rev-vdW-DF2 with HSE06 band edges run on rocksalt PbS, Mn incorporated on the Pb sublattice (Mn_Pb), using elemental reference phases for the atomic chemical potentials (remark: not checked against measurements) finished: formation energy for EF in the middle of the band gap = 0.35 eV, q minimizing the formation energy E_f(q) at EF = Eg/2 above the VBM = 0.00 e
r2SCAN+rVV10 with HSE06 band edges run on rhombohedral Bi2Se3 (space group R-3m), Mg on Bi's site, with the pure elements as reservoirs (remark: not checked against measurements) finished: formation energy for EF in the middle of the band gap = -1.55 eV, q minimizing the formation energy E_f(q) at EF = Eg/2 above the VBM = -1 e
r2SCAN with HSE06 band edges run on ordered In0.25Al0.75As (space group No. 215), N at an interstitial site (N_i), ordered alloy, chemical potentials referenced to the elemental phases (remark: a lower state may be missing; not checked against measurements) finished: formation energy for EF in the middle of the band gap = 1.91 eV, q minimizing the formation energy E_f(q) at EF = Eg/2 above the VBM = -1 e